Calculated properties

r²SCAN, of the electrons alone, at long wavelengths gives rhombohedral LuGaF6 (R-3) an index of refraction of 1.451 and a n_max − n_min of 0.007.
hybrid DFT (HSE06) predicts that orthorhombic MgBAsO4 (Pnma) has a mean atomic volume of 13 Å3/atom.
r²SCAN+rVV10 predicts that monoclinic Rb5Bi4 (C2/m) has a mean atomic volume of 46 Å3/atom.
r²SCAN+D4 predicts that rhombohedral Bi2PoSe2 (R-3m) has a formation energy from the elements of -0.3 eV atom⁻¹.
hybrid DFT (HSE06) gives orthorhombic La(CN2)F (Cmcm) a static k value of 15.
DFT (PBEsol) predicts that tetragonal Pt4AgCdP (P4/mmm) has a magnetization M of 0.0 μB per atom.
DFT (PBEsol) predicts that tetragonal BaOsPF (P4/nmm) has a thermal pressure coefficient at 300 K (PBEsol) of 2.62 MPa/K and an absolute value of the thermal pressure coefficient at 300 K (PBEsol) of 2.62 MPa/K.
DFT (r2SCAN) predicts that Rb2Sr(TeO3)2 (R-3) has a crystallographic density D_x of 4.48 g/cm3, an E_compound − E_competing phases of 21 meV atom⁻¹ and a crystal binding energy relative to isolated atoms of 4.08 eV atom⁻¹.
DFT (r2SCAN) gives cubic CoCuBe2 (Fm-3m) a crystallographic density D_x of 6.45 g/cm3, an E_compound − E_competing phases of 29 meV atom⁻¹, a crystal binding energy relative to isolated atoms of 4.23 eV atom⁻¹ and a total density of states (TDOS) at E_F of 0.23 per eV per atom.
r²SCAN, for the best-conducting or the mean polarisation gives rhombohedral NaCu2S2 (R-3m) an energy ħω_pl of the lowest plasma resonance (highest-conductivity or mean polarisation) of 2.10 eV.
r²SCAN+rVV10 predicts that AuSiP (R3m) has a magnetization M of 0.0 μB per atom.
DFT (r2SCAN) predicts that PdCd2 (Pnma) has a mean atomic volume of 18 Å3/atom.
DFT (r2SCAN) gives orthorhombic LaScS3 (Pnma) an optical dielectric constant of 7.23.
DFT (r2SCAN) predicts that orthorhombic Ac2Hf3O9 (Pmma) has a computed bandgap energy of 4.6 eV.
r²SCAN+D4 predicts that AgICl2 (C2/m) has a mean atomic volume of 28 Å3/atom.
hybrid DFT (HSE06) gives hexagonal LuNbN2 (P63/mmc) a computed E_g (direct) of 0.73 eV.
DFT (r2SCAN) predicts that Li2CdSe2 (P3m1) has a crystallographic density D_x of 4.41 g/cm3, an E_compound − E_competing phases of 45 meV atom⁻¹ and a crystal binding energy relative to isolated atoms of 2.97 eV atom⁻¹.
r²SCAN+rVV10 predicts that LiRaF3 (P63/mmc) has a formation energy from the elements of -3.8 eV atom⁻¹.
r²SCAN, from the optical spectrum predicts that Cs2AgCl4 (I4/mmm) has a free-carrier plasma energy of 1.77 eV.
isotropic Eliashberg theory in PBEsol gives cubic Rh4Hg3Sn (Im-3m) a superconducting transition temperature from isotropic Eliashberg theory of 0.0 K.
DFT (r2SCAN) predicts that Ba2ZnMoO6 (Fm-3m) has a computed Kane energy at the minimum direct band gap of 0.00 eV.
r²SCAN, of the electrons alone, at long wavelengths gives monoclinic Li2CdF4 (C2/m) an index of refraction of 1.423 and a n_max − n_min of 0.068.
DFT (r2SCAN) predicts that orthorhombic PON (I212121) has a mean atomic volume of 12 Å3/atom.
DFT (r2SCAN) predicts that monoclinic LuAlB2O6 (C2/c) has a crystallographic density D_x of 6.28 g/cm3, an E_compound − E_competing phases of 32 meV atom⁻¹ and a crystal binding energy relative to isolated atoms of 6.86 eV atom⁻¹.
HSE06+D3 predicts that TlAlSe2 (I4/mcm) has a mean atomic volume of 25 Å3/atom.
DFT (r2SCAN) gives rhombohedral Hg3Cd3Sb4Se12 (R3) a crystallographic density D_x of 5.43 g/cm3, an E_compound − E_competing phases of 9 meV atom⁻¹ and a crystal binding energy relative to isolated atoms of 2.45 eV atom⁻¹.
r²SCAN+rVV10 predicts that defect chalcopyrite ZnGa2Te4 (I-4) has a mean atomic volume of 30 Å3/atom.
r²SCAN, for the best-conducting or the mean polarisation gives tetragonal Li5Hg3 (P4/mmm) an energy ħω_pl of the lowest plasma resonance (highest-conductivity or mean polarisation) of 7.34 eV.
G0W0 from r²SCAN gives hexagonal Na3As (P63/mmc) a smallest direct quasiparticle gap from G0W0 on top of r2SCAN of 1.17 eV and a G₀W₀/r²SCAN gap difference E_g(direct) − E_g(fundamental) of 0.00 eV.
hybrid DFT (HSE06) predicts that RbK2(SeO3)F (Cm) has a computed E_g (direct) of 6.11 eV.
DFT (PBEsol) predicts that Sr2Cu2Tl (R-3m) has a crystallographic density D_x of 6.09 g/cm3 and a total density of states (TDOS) at E_F of 0.63 per eV per atom.
r²SCAN+rVV10 predicts that tetragonal BaAcTe4 (P4mm) has a crystallographic density D_x of 6.83 g/cm3, an E_compound − E_competing phases of 43 meV atom⁻¹, a crystal binding energy relative to isolated atoms of 4.20 eV atom⁻¹ and a total density of states (TDOS) at E_F of 0.53 per eV per atom.